[PBEsol] Zr3Mo3Si2 [No. 155], +1% isotropic strain within the (0001) plane: relative change in the (0001) interplanar spacing = -0.904 %
[rev-vdW-DF2] Sc2Ge2Te5 [No. 164], +3% isotropic strain within the (0001) plane: relative change in the (0001) interplanar spacing = -2.151 %
[r2SCAN] Zr2CN [No. 166], +3% isotropic strain within the (0001) plane: relative change in the (0001) interplanar spacing = -1.708 %
[PBE+D3(BJ)] TaWS2Se2 [No. 156], +1% isotropic strain within the (0001) plane: relative change in the (0001) interplanar spacing = -0.257 %
[PBE+D3(BJ)] WMoS4 [No. 164], -2% isotropic strain within the (0001) plane: relative change in the (0001) interplanar spacing = 0.679 %
[LDA] Mg2TiGeO6 [No. 146], -2% isotropic strain within the (0001) plane: relative change in the (0001) interplanar spacing = 1.476 %
[PBE+D3(BJ)] In6Ga6TeS2Se9 [No. 157], +3.6% isotropic strain within the (0001) plane: relative change in the (0001) interplanar spacing = -2.543 %
[PBE] Hf2Zr3N5 [No. 166], +1.5% isotropic strain within the (0001) plane: relative change in the (0001) interplanar spacing = -1.274 %
[PBEsol] TaNbCo6 [No. 187], +1.2% isotropic strain within the (0001) plane: relative change in the (0001) interplanar spacing = -0.716 %
[r2SCAN] Ta3Nb2VN6 [No. 143], +1.2% isotropic strain within the (0001) plane: relative change in the (0001) interplanar spacing = -0.500 %
[PBEsol] TiAl [P-6m2], -3% biaxial strain in the (0001) plane: relative change in the (0001) interplanar spacing = 1.527 %
[PBE] Zn2SSe [P3m1], +3% biaxial strain in the (0001) plane: relative change in the (0001) interplanar spacing = -1.660 %
[PBE] LiF2H [No. 166], +2% isotropic strain within the (0001) plane: relative change in the (0001) interplanar spacing = -0.555 %
[PBE+D3(BJ)] NbSbBr [No. 156], +1% isotropic strain within the (0001) plane: relative change in the (0001) interplanar spacing = -0.622 %
[PBEsol] TaTi4C5 [R-3m], +0.75% biaxial strain in the (0001) plane: relative change in the (0001) interplanar spacing = -0.436 %
[PBE] HgIn [No. 166], -1.5% isotropic strain within the (0001) plane: relative change in the (0001) interplanar spacing = 1.721 %
[PBE] Mn3SnN [No. 166], +2.4% isotropic strain within the (0001) plane: relative change in the (0001) interplanar spacing = -1.240 %
[r2SCAN] PtBiSb [No. 146], -0.5% isotropic strain within the (0001) plane: relative change in the (0001) interplanar spacing = 0.522 %
[PBE] Ta4WVC6 [No. 156], -3.6% isotropic strain within the (0001) plane: relative change in the (0001) interplanar spacing = 2.984 %
[PBEsol] Ti2SiGe [No. 187], -0.8% isotropic strain within the (0001) plane: relative change in the (0001) interplanar spacing = 0.895 %
[PBE] MgZn3O4 [No. 156], +2.4% isotropic strain within the (0001) plane: relative change in the (0001) interplanar spacing = -2.451 %
[rev-vdW-DF2] beta-H2NiO2, +1.5% isotropic strain within the (0001) plane: relative change in the (0001) interplanar spacing = -1.205 %
[PBE] W2MoO9 [No. 164], +3.6% isotropic strain within the (0001) plane: relative change in the (0001) interplanar spacing = -4.078 %
[PBEsol] FePd [No. 194], +1% isotropic strain within the (0001) plane: relative change in the (0001) interplanar spacing = -0.681 %
[PBE] HfZrN2 [P-6m2], +3% biaxial strain in the (0001) plane: relative change in the (0001) interplanar spacing = -1.161 %
[PBEsol] A-type Gd2O3, -1% isotropic strain within the (0001) plane: relative change in the (0001) interplanar spacing = 1.164 %
[PBEsol] NiAs-type NiTe, -1% isotropic strain within the (0001) plane: relative change in the (0001) interplanar spacing = 0.979 %
[LDA] VW2N3 [No. 155], +1.2% isotropic strain within the (0001) plane: relative change in the (0001) interplanar spacing = -0.646 %
[PBE] Ag2TaNbO6 [No. 146], +1% isotropic strain within the (0001) plane: relative change in the (0001) interplanar spacing = -0.950 %
[LDA] Sr3CdIrO6 [R-3c], +0.8% biaxial strain in the (0001) plane: relative change in the (0001) interplanar spacing = -0.540 %
[PBE] PbSb2O6-type SrSb2O6, -1.5% isotropic strain within the (0001) plane: relative change in the (0001) interplanar spacing = 1.415 %
[PBE] AlGaP2 [No. 156], +2% isotropic strain within the (0001) plane: relative change in the (0001) interplanar spacing = -0.732 %